InAlSb2 (space group R3m) | DFT (PBEsol) | ΔEf: -0.1 eV/atom
trigonal MoTa₂C₃ (space group P3̄m1) | DFT (PBEsol) | ΔEf: -0.4 eV/atom